DFT results

DFT (PBEsol) predicts that nitrogen interstitial impurity at the (110) twin interface in MnP-type NiSi (one segregated atom for every 0.68 nm² of boundary) (remark: not checked against measurements) has an energy of the solute at its most stable segregation site minus that at an interstitial site in bulk NiSi of -0.49 eV.